With DFT-r2SCAN, we obtain for Na7LiB4O10 (space group P1) (remark: doubtful: it includes the strain energy of another functional's geometry) an energy of mixing from Na4B2O5 and Li4B2O5 in the C2/c structure of 12.27 meV/atom.